Cr2GaN (R3m) by HSEsol → calculated band gap 0.00 eV
(11-20)-oriented Ta2V2CN3 surface (P3m1), 4.7 Å film by HSE12 → calculated band gap 0.00 eV